Compound  System  Theory  Remark  Result
the aqueous cleavage of the Si-N bond of Si(OSiH3)3-NHSiH3 (a cluster model of silicon oxynitride) by H3PO4 with H3O⁺  3 further explicit waters, etchant at 1 mol/L, its parts already together, associative path  ωB97M-V/SMD//B3LYP-D4  this method missed its lab check; the change with temperature is unreliable; ωB97M-V's Si-N barriers are far below those from measured etch rates  ΔG‡(80 °C, largest rise from reactants or any earlier minimum) 49.8 kJ/mol; log10 of the pseudo-first-order Eyring rate constant per bond in s⁻¹ at 80 °C and 1 mol/L preassociated etchant 5.5; ΔG‡(160 °C, largest rise from reactants or any earlier minimum) 67.2 kJ/mol; log10 of the pseudo-first-order Eyring rate constant per bond in s⁻¹ at 160 °C and 1 mol/L preassociated etchant 4.8
HfO2/SiO2 on Si0.75Ge0.25(001) strained to Si  O atom (bonded to 2 Si at 1.62 to 1.66 Å with an angle of 137°; 3.0 Å from the defect's centre; 0.8 Å into the amorphous SiO2 from the Si0.75Ge0.25/SiO2 interface at the channel's lower face) at a Si dangling bond (backed by two Ge and one O) with added OH (charge 0; 0.4 Å into the amorphous SiO2 from the Si0.75Ge0.25/SiO2 interface at the channel's lower face) in a stack  r2SCAN ΔSCF on HSE06 geometries  atoms' shifts narrowly missed their lab check; one small model of the interface; the alloy is an ordered stand-in  ΔBE (O 1s, same atom, with defect minus without) 0.23 eV
Si₀.₅Ge₀.₅(100)(2×1) with one H on each dimer atom and 3.3 HF per nm² adsorbed onto it  surface unit cell of 1.23 nm²  RPBE//r2SCAN+rVV10  a rebuilt layer, which a real surface needn't reach; one random arrangement of the alloy; r2SCAN+rVV10 missed its lab check on level shifts  change in the vacuum level from the unmodified surface, with potentials aligned deep in the slab 0.47 eV
bilayer of HfSSe (S-Hf-Se from the bottom) on HfSSe (Se-Hf-S from the bottom) in AcB CbA stacking  site order: bottom to top, uppercase = anion  r2SCAN+rVV10  not checked against measurements  E_v(Γ) vs. top-surface vacuum level -6.136 eV; VBM weight on layer 1 from the bottom 50 %; VBM weight on layer 2 from the bottom 50 %; conduction band minimum at M relative to the top vacuum level -5.163 eV; layer-projected weight of the conduction band minimum (CBM) on layer 1 from the bottom 50 %; layer-projected weight of the conduction band minimum (CBM) on layer 2 from the bottom 50 %